First-principles data

RbReO3Cl (P2_1/m, monoclinic) / r2SCAN (remark: doubtful) / average distance from the Re site to its 2 nearest neighbors: 1.718 Å